Sn<sub>4</sub>PN<sub>7</sub> [R3, #146] / PET-OMAD-S (machine-learned potential) / VRH shear modulus G: 101.2 GPa / Hill-averaged Young's modulus: 240.5 GPa / largest normal-mode wavenumber at the simulation cell's Brillouin-zone center: 830.3 cm-1 / ΔH<sub>mix</sub> relative to SnN<sub>2</sub> (Pa-3) and SnP<sub>2</sub> (Pa-3): 116.1 meV/atom / polycrystalline Poisson's ratio ν (Hill average): 0.189 / longitudinal wave velocity of the polycrystalline aggregate: 6.209 km/s
HfSeTe [P3m1], +3.6% uniaxial strain along [11-20], other dimensions held / rVV10 / min. optical phonon freq. at Γ (imag. as negative): 15.33 cm-1